orthorhombic Ti2TaNbNi4Al8 in Fmm2, orthorhombic / DFT (PBEsol) / volume per atom: 14.2 Å^3/atom
rhombohedral Ga2NAs in R3m, rhombohedral / r2SCAN meta-GGA / D(E) averaged from about 0.2 eV below to about 0.2 eV above EF: 0.123 states/eV per atom
cubic CsKAgSbCl6 in F-43m, cubic / PW91 / mh* (harmonic average over directions): 0.422 m_e
hexagonal MoSSe in P-6m2, hexagonal, Mo-site vanadium (next to 6 S), 1 of 8 replaced / DFT-LDA (remark: doubtful: it includes the strain energy of another functional's geometry) / substitution energy E_sub: -0.06 eV
rhombohedral ZrTiN2 in R-3m, rhombohedral, neutral V_{N} (next to 6 Ti), cell size N_atoms = 32 / DFT (PBE) / D(E) averaged from about 0.4 eV below to about 0.4 eV above EF: 0.387 states/eV per atom
orthorhombic ScVB2 in Pmn2_1, orthorhombic / PET-OMAD-S (machine-learned potential) / minimum optical phonon frequency ω_min at the Γ point (imaginary modes negative): 243.7 cm-1
trigonal SrCa3Mg8 in P3m1, trigonal, Y_{Ca} (next to 1 Ca, 12 Mg and 3 Sr), 1 of 9 replaced / DFT (PBE) / a-axis lattice constant: 6.296 angstrom / c-axis lattice parameter: 10.07 angstrom / average distance from the impurity site to the 16 nearest atoms: 3.678 angstrom / relative change in volume per atom: -0.809 %
orthorhombic TiPtSi in Pnma, orthorhombic, Al_{Si}, 1 of 8 replaced / optB88-vdW (remark: doubtful: it includes the strain energy of another functional's geometry) / substitution energy E_sub: 0.34 eV
orthorhombic Sb2Se3 in Pnma, orthorhombic, two-dimensional structure, thickness of 2 layers / DFT-LDA / calculated electronic band gap: 0.66 eV; vs expt.: bulk Sb2Se3 (Pnma): band gap 1.2 eV (300 K)
3R-TaS2 / DFT-LDA / formation enthalpy: -1.24 eV per atom; vs expt.: TaS2 (phase not stated): formation enthalpy -84.6 kcal/mol (298 K)
K4ZnP2 in R-3m / PBE+D3 (remark: doubtful: it includes the strain energy of another functional's geometry) / formation enthalpy: -0.44 eV per atom
trigonal VSeTe in P-3m1, trigonal, two-dimensional structure, thickness of 3 layers / DFT-LDA / magnetization M: 0.30 μB/atom
zinc blende CdO, (110) surface plane, film thickness 9.0 Å / DFT-LDA (remark: doubtful: it includes the strain energy of another functional's geometry) / γ_surf: 1.11 J m-2; vs expt.: CdO (Fm-3m): mean surface energy 0.5 J/m² (rough surface enthalpy from heat of dissolution of powder, heat of solution calorimetry)
Ta4Fe4Bi3Sb in P-43m / rSCAN / mh* (harmonic average over directions): 0.925 m_e / energy relative to the composition-weighted average of TaFeSb and TaFeBi in their F-43m forms: 4.127 meV atom⁻¹
GaInAsSb in R3m, C substituting for As, 1 in 7 / DFT (PBE) / D(E) averaged from about 0.4 eV below to about 0.4 eV above EF: 0.158 states/eV per atom
Al2AsP in Pmc21, (010) surface, 20.4 Å film / HSE06@PBE / calculated minimum direct band gap: 2.342 eV